DD-r2SCANH run on Sc2ZnSnN4 (space group Pm), Cd substituting for Zn, 1 in 4 finished: calculated max. energy gap near EF = 2.152 eV, calculated HOMO-LUMO gap = 2.152 eV
HISS run on orthorhombic NiLa5Te2 (space group Pbam, orthorhombic), (100)-oriented surface, d_slab = 8.1 Å (remark: doubtful: it includes the strain energy of another functional's geometry) finished: E_surf = 0.62 J/m2
PET-OMat-S (machine-learned potential) run on tetragonal Cu3Pt2 (space group P42/m, tetragonal), Au substituting for Pt, 1/12 substitution finished: substitution energy = 0.16 eV
TM run on rhombohedral PbMgF6 (space group R-3, rhombohedral), Sn substituting for Pb, 1/4 substitution (remark: doubtful: it includes the strain energy of another functional's geometry) finished: substitution energy = -3.12 eV
DFT (r2SCAN) run on Pd3Cu2In (space group C2/m), Cd substituting for In, 1 in 6 finished: unit-cell parameter a = 4.170 Å, b-axis lattice constant = 12.52 Å, c-axis lattice parameter = 6.682 Å, average bond length at the dopant site (14 nearest neighbors) = 2.904 Å, ΔV/V (per-atom volumes) = -0.142 %
PBEsol+DMFT run on Hf3CrAl2C2 (space group P3m1), neutral O interstitial, 32-atom cell finished: largest lasting magnetic moment of any d shell in the paramagnetic regime = 1.183 μ_B, max. instantaneous d moment = 2.325 μ_B
DFT (r2SCAN) run on trigonal Sn8Cu3Au5 (space group P-3m1, trigonal) finished: D(E) averaged from about 0.4 eV below to about 0.4 eV above EF = 0.333 states/eV per atom
DFT (r2SCAN) run on Ti4ZnGeC2 (space group P-6m2), (11-20) surface, 4.6 Å film finished: D(E) averaged from about 0.2 eV below to about 0.2 eV above EF = 0.547 states/eV per atom
DFT-LDA run on Ti2NbPd8 (space group C2/m) (remark: doubtful: it includes the strain energy of another functional's geometry) finished: E_form = -0.54 eV atom⁻¹
HSE12s run on orthorhombic La12AlLu2YO4 (space group Pmm2, orthorhombic) finished: calculated VBM–CBM gap = 0.00 eV
DFT (PBEsol) run on tetragonal Ru3NbTi2 (space group P4/mmm, tetragonal) finished: B0 = 242 GPa
DFT (r2SCAN) run on orthorhombic PdMo2Hf3 (space group Cmmm, orthorhombic), (010)-oriented surface, d_slab = 6.9 Å finished: workfunction = 4.52 eV
r2SCAN+D3(BJ)-ATM run on orthorhombic SnIn5Y2 (space group Pbam, orthorhombic), neutral In-on-Sn antisite defect, periodic cell with 32 atoms finished: D(E) averaged from about 0.4 eV below to about 0.4 eV above EF = 0.385 states/eV per atom
DFT-LDA run on orthorhombic SnNiSc (space group Pnma, orthorhombic), (100)-oriented surface, d_slab = 6.6 Å finished: D(E) averaged from about 0.2 eV below to about 0.2 eV above EF = 0.648 states/eV per atom
hybrid DFT (HSE06) run on SrPb2B3P3O15 (space group C2) finished: mean interatomic distance between lead and its 10 nearest neighbouring atoms = 2.750 Å, mean interatomic distance between strontium and its 10 nearest neighbouring atoms = 2.738 Å
DFT (PBEsol) run on Sc2FeS4 (space group I41/amd), neutral Li interstitial, 28-atom cell (remark: doubtful: a reported test of magnetic order or of stability may not show what is said of it) finished: maximum atomic displacement in the host lattice = 2.021 Å
DFT (PBEsol) run on trigonal W2Nb3Ta3C4 (space group P3m1, trigonal), neutral missing C atom (next to 6 Ta), periodic cell with 48 atoms finished: D(E) averaged from about 0.4 eV below to about 0.4 eV above EF = 0.436 states/eV per atom
hybrid DFT (HSE06) run on stannite SnCdCu2Se4 (space group I-42m, tetragonal), S substituting for Se, 1/16 substitution (remark: doubtful) finished: calculated max. energy gap near EF = 0.650 eV; vs experimental value: undoped SnCdCu2Se4 (stannite, I-42m): band gap = 0.94 eV (300 K, direct, average or recommended value)
optB88-vdW run on rhombohedral Co3ZrB2 (space group R-3m, rhombohedral) finished: D(E) averaged from about 0.4 eV below to about 0.4 eV above EF = 0.559 states/eV per atom
PBEsol+DMFT run on L12-ordered Pt3Cr, Ta substituting for Cr, 1/8 substitution finished: largest lasting magnetic moment of any d shell in the paramagnetic regime = 3.744 μ_B, max. instantaneous d moment = 3.936 μ_B
mTASK run on CsCl-type CoSi (space group Pm-3m, cubic) finished: D(E) averaged from about 0.4 eV below to about 0.4 eV above EF = 0.501 states/eV per atom, spin polarization ratio near the Fermi energy = -71.57 %, max. atomic spin moment ms = 0.897 μ_B
DFT (PBEsol) run on monoclinic SrSb2 (space group P21/m, monoclinic), (010)-oriented surface, d_slab = 10.8 Å finished: calculated VBM–CBM gap = 0.00 eV
hybrid DFT (HSE06) run on monoclinic NiIrY2 (space group P21/m, monoclinic), (100)-oriented surface, d_slab = 10.4 Å finished: D(E) averaged from about 0.2 eV below to about 0.2 eV above EF = 0.434 states/eV per atom
BEEF-vdW run on hexagonal InCuSc (space group P63/mmc, hexagonal) finished: D(E) averaged from about 0.4 eV below to about 0.4 eV above EF = 0.731 states/eV per atom